DFT results

With r²SCAN+U, we obtain for MoFeLiRb$_{3}$O$_{8}$ in No. 156 a net magnetic moment μ of 0.00 Bohr magnetons per atom.